DFT results

Ba-doped polar orthorhombic Hf<sub>0.5</sub>Zr<sub>0.5</sub>O<sub>2</sub> (Pca2₁) with Ba on 3.12% of cation sites and charge-compensating vacancies on 1.56% of O sites, (111) film, ε<sub>xx</sub> = ε<sub>yy</sub> = +3%, single SQS cell (Zr<sub>16</sub>Hf<sub>15</sub>BaO<sub>63</sub>) by r²SCAN+rVV10 → mean Bader net atomic charge on barium 1.54 e, mean Bader net atomic charge on hafnium 2.73 e, mean Bader net atomic charge on zirconium 2.68 e, mean Bader net atomic charge on oxygen -1.36 e
tetragonal (P42/nmc) HfO2 with Ba on 3.12% of the cation sites and compensating vacancies on 1.56% of the O sites, clamped to the polar phase's (111) plane at +3% biaxial strain, in its own lowest orientation, one quasi-random Hf31BaO63 cell by r²SCAN+rVV10 (remark: the tetragonal cell is distorted, and is tetragonal only on average) → mean Bader net atomic charge on barium 1.55 e, mean Bader net atomic charge on hafnium 2.73 e, mean Bader net atomic charge on oxygen -1.37 e
ZrO<sub>2</sub> + 3.12 at.% Ba (cation basis), orthorhombic Pbca, antipolar, with 1.56% of O sites empty to balance the dopant charge, epitaxially strained to the (001) plane of the polar phase at +2% biaxial strain, in its own lowest-energy orientation, single Zr<sub>31</sub>BaO<sub>63</sub> SQS by r²SCAN+rVV10 → mean Bader net atomic charge on barium 1.55 e, mean Bader net atomic charge on zirconium 2.68 e, mean Bader net atomic charge on oxygen -1.34 e
Ba-doped polar orthorhombic ZrO<sub>2</sub> (Pca2₁) with Ba on 6.25% of cation sites and charge-compensating vacancies on 3.12% of O sites, (001) film, ε<sub>xx</sub> = ε<sub>yy</sub> = +2%, single SQS cell (Zr<sub>30</sub>Ba<sub>2</sub>O<sub>62</sub>) by r²SCAN+rVV10 → mean Bader net atomic charge on barium 1.55 e, mean Bader net atomic charge on zirconium 2.68 e, mean Bader net atomic charge on oxygen -1.35 e